Σ11 (113)[1-10] symmetric tilt grain boundary in L12 Al3Sc by PBEsol (remark: not checked against measurements) -> interfacial work of separation 2.74 J/m²
Pca2₁ Hf0.5Zr0.5O2 with 6.25% Y on cation sites, compensated by vacancies on 1.56% of O sites, biaxially strained (0%) (111) film, single Hf15Zr15Y2O63 SQS, coherent polarization reversal through the tetragonal structure by HSE06 on r2SCAN+rVV10 geometries (remark: not checked against measurements) -> polarization reversal barrier 46.9 meV per formula unit
H interstitial in a stack of monoclinic HfO2(010) between two Mo(110) electrodes, N = 9.4×10¹³ cm⁻², inside the electrode at 3.2 Å from interface 1 by r2SCAN (remark: one site in one model; not checked against measurements) -> formation energy with the electron reservoir at the electrode Fermi level and H2 molecules as the atomic reservoir 0.42 eV
wurtzite-type ZnO with magnesium substituted on 33.3% of the cation sites, (0001) growth plane, +3% biaxial strain, disorder represented by a single quasi-random Zn32Mg16O48 supercell by r2SCAN+rVV10 (remark: not checked against measurements) -> static dielectric constant perpendicular to c at fixed strain 7.66, low-frequency dielectric constant for E ∥ c, clamped cell 9.59
AlF3(a) → AlF2(a) + F(a) on RhAl(110)-Al/Rh by harmonic transition-state theory on rev-vdW-DF2 (remark: this method missed its lab check on barriers) -> log10 of the forward rate constant in s⁻¹ at 200 °C 6.5, log10 of the forward rate constant in s⁻¹ at 300 °C 7.7, log10 of the forward rate constant in s⁻¹ at 400 °C 8.6, log₁₀(k_−1/s⁻¹), reverse step, per site with θ = 1 for each reacting adsorbate, T = 300 °C 11.4, base-10 logarithm of the reactive sticking coefficient at 300 °C 0.0
B–Re pair (neutral atoms, isolated), lowest electronic state found, relative to the separated-atom limit by scalar-relativistic PBE0 (remark: not checked against measurements) -> V(r = 0.5 Å) 582.7 eV, V(r = 0.6 Å) 326.0 eV
amorphous oxide of In and Zn in the atomic ratio 1:3, O atom (bonded to 1 In and 3 Zn; 3.71 Å from the defect) at interstitial H (charge -1; as H on metal; nearest metals Zn at 1.7 Å, Zn at 1.8 Å, Zn at 2.5 Å, Zn at 2.6 Å and Zn at 3.0 Å) by LAK on r2SCAN geometries (remark: such values missed their lab check; a learned potential made the glass; usually not the lowest form at this charge; includes a lasting rearrangement of the glass) -> ¹⁷O C_Q 1.78 MHz
beta-Si3N4 (P6_3/m, hexagonal), P at the Si position (P_Si), defect charge -2, electron spin 1/2, point symmetry ~C1 by r2SCAN on HSE06 geometries (remark: this charge is never the stable one) -> total spin-up minus spin-down population of the N atoms 0.32 electrons, total spin-up minus spin-down population of the P atoms 0.56 electrons, total spin-up minus spin-down population of the Si atoms 0.11 electrons
reaction of adsorbed Al(N(CH3)2)3 with adsorbed CoCl2 to give adsorbed Al(N(CH3)2)3Cl and CoCl on the Al/Co-terminated (110) surface of CoAl by r2SCAN+rVV10//rev-vdW-DF2 (remark: this method puts whole depositions too far uphill; the energy of spin polarization is rev-vdW-DF2's; the program warned about an electronic state; the slab's lower magnetic state isn't used) -> energy of reaction with all species adsorbed separately -0.02 eV
rutile TiO2 (P4_2/mnm, tetragonal), Mg at the Ti position (Mg_Ti), charge -1, spin 1/2, about Cs symmetry, nucleus: O with 3 Ti at 1.93 to 1.99 Å, 2.72 Å from the atom with the most spin, mean of 2 alike by PBEsol on HSE06 geometries (remark: this charge is never the stable one) -> ¹⁷O hyperfine coupling (Axx + Ayy + Azz)/3 -5.00 MHz, ¹⁷O anisotropic HFCC A_aniso (A∥ = A_iso + 2A_aniso) -7.28 MHz, electric quadrupole interaction constant eQV_zz/h of O-17 1.03 MHz, atomic spin population (Voronoi partitioning) 0.045 electrons
bare W(110), inhibitor layer of (dimethylamino)dimethyl(octyl)silane (bound by SiMe2(nOct)(NMe2) → SiC11H26N* + CH3*), 1.48 nm² cell by r2SCAN+rVV10 (remark: this method missed its lab check on layers' densities and losses; this form may be reached only by further steps) -> saturation coverage, until sites run out or further molecules gain over 1.6 eV less than the first 1.3 molecules per nm²
the aqueous cleavage of the Zr-O bond of ZrF3-OZr(OH)3 (a cluster model of ZrO2) by F⁻, 3 further explicit waters, etchant at 1 mol/L, a path on which the metal first binds the new group by PBE0-D3(BJ)/SMD//B3LYP-D4 (remark: this method missed its lab check; includes the metal's uptake of water; the metal may hold too few waters; forms with a further bridge, which can be much lower, were left out) -> Gibbs free energy of association of the separated reactants into the reactant complex at 25 °C -56.8 kJ/mol, Gibbs free energy change at 25 °C from the separated reactants to transition state 1 (Zr-F bond-forming step) -34.3 kJ/mol, ΔG of the intermediate vs. separated reactants (bond intact, new ligand other than H2O on the metal, 25 °C) -111.4 kJ/mol, G_rel(TS2) at 25 °C (Zr–O bond rupture, isolated reactants = 0) -48.7 kJ/mol, Gibbs free energy of the product complex relative to the separated reactants at 25 °C -77.1 kJ/mol
beta-Ga2O3 (C2/m, monoclinic), N at the O position neighboring N at the O position (N_O–N_O), charge +1, spin 1/2, on the O site with 3 Ga at a mean 1.87 Å and the O site with 3 Ga at a mean 1.87 Å, about C2h symmetry, nucleus: N with 1 N at 1.37 Å and 3 Ga at 1.97 to 2.30 Å, part of the defect and with the most spin, mean of 2 alike by HSE06 (remark: this charge is never the stable one) -> ¹⁴N A-tensor eigenvalue of smallest magnitude -3.48 MHz, nitrogen-14 hyperfine interaction tensor eigenvalue with the middle absolute value -4.48 MHz, ¹⁴N hyperfine A-tensor eigenvalue with the largest absolute value 56.5 MHz, core-polarization contribution to the ¹⁴N isotropic hyperfine coupling constant -19.7 MHz
In–N bond cleavage in In(OH)F(H2O)-NHIn(OH)2(H2O) (a cluster model of InN) by F⁻ in aqueous solution, microsolvated by 3 extra waters, 1 mol/L etchant, metal binds the entering ligand first by r2SCAN-D4/SMD//B3LYP-D4 (remark: this method missed its lab check; the metal has fewer neighbors than in many solids, so may react far more easily than its film; the metal may hold too few waters; ωB97M-V's barriers on metals are below measured ones; forms with a further bridge, which can be much lower, were left out) -> Δ‡G at 25 °C (greatest increase from the reactants or any preceding local minimum) 61.6 kJ/mol, log10 of the per-bond transition state theory rate in s⁻¹ at 25 °C in 1 M etchant 2.0
RuO2 adsorbed on I-precovered Ru(0001) with 5.9 I atoms per nm², surface cell area 1.02 nm² by rev-vdW-DF2 (remark: this method missed its lab check on clean surfaces) -> energy of adsorption (negative = exothermic) -4.01 eV, change in E_ads with respect to the pristine surface (positive = less strongly bound) 1.02 eV
In-Ga-Zn oxide (amorphous, 1:1:4 metal atomic ratio), O atom (bonded to 3 In and 1 Zn at 1.94 to 2.16 Å), pristine structure from quench run 2 by r2SCAN (remark: such values missed their lab check; a learned potential made the glass) -> ¹⁷O C_Q 1.67 MHz, EFG asymmetry parameter η 0.21
clean C54-TiSi2(001), reaction aniline → NHPh* + H* (by N-H scission, with further changes of bonds), surface cell area 1.57 nm², p = 10 Pa by transition-state theory on r2SCAN+rVV10 (remark: this method missed its lab check on sticking probabilities; includes a rearrangement of the surface; other bonds change too; the slab has a lower form) -> Arrhenius activation energy at 250 °C, relative to the adsorbed state 0.86 eV, lg(A/s⁻¹) for the forward reaction of the adsorbed reactant, T = 250 °C 12.6, log10 k_fwd (k_fwd in s⁻¹, adsorbed reactant) at 250 °C 4.3
V_O in a Ti3AlC(001)/m-HfO2(001)/Ti3AlC(001) stack, monoclinic HfO2 region, 7.5 Å away from the last atomic plane of the electrode at interface 2, bonded to 3×Hf, 7.5×10¹³ cm⁻² by HSE06 (remark: one site in one model; includes a false magnetism of the electrode; not checked against measurements) -> formation energy with the electron reservoir at the electrode Fermi level and O2 molecules as the atomic reservoir 6.53 eV, reaction energy for O scavenging from this site by the electrode, interstitial incorporation in its interior (negative = exothermic) 2.54 eV, gettering energy of this site's O at pre-existing C vacancies in the electrode (negative = favorable) 1.27 eV, segregation energy of this site's O to the nearer interface (negative = segregation favored) 1.23 eV
Al21Pd8 (I4_1/a, tetragonal) by rev-vdW-DF2 -> highest phonon wavenumber, LO-TO splitting not included 377 cm^-1, zero-point vibrational energy 0.038 eV per atom, phonon entropy at 298 K per mole of formula units 833.5 J/(mol K)
sinoite (Si2ON2), Mo at the Si position (Mo_Si) by r2SCAN with HSE06 band edges (remark: less sure for a partly filled d or f shell; the host's gap may be too narrow) -> (2+/+) thermodynamic transition level above the valence band edge 1.17 eV, (2+/+) thermodynamic transition level below the conduction band edge 5.45 eV, (+/0) thermodynamic transition level above the valence band edge 2.54 eV, (+/0) thermodynamic transition level below the conduction band edge 4.07 eV, (0/−) thermodynamic transition level above the valence band edge 4.97 eV, (0/−) thermodynamic transition level below the conduction band edge 1.65 eV
an O vacancy with added NH near the interface of amorphous SiO2 on amorphous InGaZnO4, 1.2 Å into the amorphous InGaZnO4 from interface 2 by HISS (remark: one site in one model; includes a wider rearrangement of the stack; a lower structure may be missing; the passivant doesn't stay bonded at the defect; not checked against measurements) -> binding energy (positive if bound) relative to a free NH radical, charge +2 before and after 2.38 eV, energy cost of removing the bound NH as a free radical when εF lies at the valence band maximum (VBM) of amorphous InGaZnO4 2.38 eV
bare Ru(0001) versus amorphous SiO2 with 4.1 OH per nm², initial uptake of tricarbonyl(trimethylenemethane)ruthenium after the inhibitor butylamine (100 Pa; a full layer wherever it stays), precursor at 10 Pa by transition-state theory on r2SCAN+rVV10 (no better than guessing on published processes) (remark: this method missed its lab check on sticking probabilities; first steps on ideal surfaces, not a film's selectivity; one patch of a glass that a learned potential made; the reference surface relaxed to a lower form; the slab has a lower form; this approach missed its lab check on selectivity; uptake on Ru(0001) is rough) -> log10 of the ratio of the uptake rate on Ru(0001) to that on SiO2 at 150 °C 6.5
wurtzite GaN (P63mc), vacancy of Ga next to a vacancy of N, in its lowest form at each charge by DD-r2SCAN (remark: not checked against measurements) -> (0/−) thermodynamic transition level above the valence band edge 1.42 eV, pressure dependence of the (0/-1) level above EV, d(ET − EV)/dP -60 meV/GPa, d(EC − ET)/dp, 0/-1 level 98 meV/GPa
In-Ga-Zn oxide (amorphous, 5:1:6 metal atomic ratio), Zn atom (bonded to 3 O at 1.88 to 1.93 Å), pristine structure from quench run 1 by LAK on r2SCAN geometries (remark: such values missed their lab check; a learned potential made the glass) -> ⁶⁷Zn NMR quadrupolar coupling parameter C_Q 52.2 MHz